Calculated properties

* carbon diselenide (CSe₂) (Cmce), at 4 gigapascals: evGW0@r2SCAN computed lowest direct bandgap 2.696 eV
* AuGeSb (F4̄3m), uniaxial strain ∥ [110]: +3%, transverse dimensions constant: HSE12s computed electronic band gap 0.0 eV